Simulation summary

- CsAg3Se2(1 0 0) surface [C2/m], 7.6 Å film: CHGNet 0.3.0 (machine-learned potential) surface energy γ 0.1 J/m^2